Computed values

AgCuNiSn [Pmn21] / MACE-MPA-0 (machine-learned potential) / compression modulus: 105 GPa
Al5PAs4 [R3m] / MACE-MPA-0 (machine-learned potential) / compression modulus: 87 GPa
CoMoGe2 [P21] / PET-OMat-S (machine-learned potential) / compression modulus: 158 GPa
Ruddlesden–Popper Cs₂CdCl₄ [I4/mmm] / PBE+D3(BJ) / compression modulus: 22 GPa
YSc3In2P5N [C2/m] / MACE-MPA-0 (machine-learned potential) / compression modulus: 82 GPa
Ti₈V₂C₃N₃ [P3m1] / PET-OMAD-S (machine-learned potential) / compression modulus: 190 GPa
TiNbGeSi₃ [C2] / SevenNet-l3i5 (machine-learned potential) / compression modulus: 144 GPa
NbVO₄ [I4₁md] / DFT (PBEsol) / compression modulus: 228 GPa
Ni₃AgCu₂Sn₂ [Cmmm] / MACE-MPA-0 (machine-learned potential) / compression modulus: 125 GPa
Li₂TaNbO₆ [R3] / DFT (PBEsol) / compression modulus: 124 GPa
CsRbLu₂Se₄ [C2/m] / DFT (PBE) / compression modulus: 36 GPa
Fe₂CoNi₃ [C2] / PET-OMat-S (machine-learned potential) / compression modulus: 186 GPa